When YIn2N3 (space group P-3m1) is calculated with r²SCAN, the conduction-band effective mass is 0.15 mₑ. We ran r²SCAN on B-Ta2O5 (space group C2/c) (+2.4% biaxial strain in the (001) plane, other dimensions held) (remark: doubtful) and found that its conduction-band effective mass is 1.32 mₑ. When rutile magnesium difluoride (space group P42/mnm, #136) is calculated with GLLB-SC, the conduction-band effective mass is 0.60 mₑ. When Mg3ZnO4 (space group C2/m) (-3.6% biaxial strain in the (001) plane) is calculated with PBEsol, the conduction-band effective mass is 0.33 mₑ.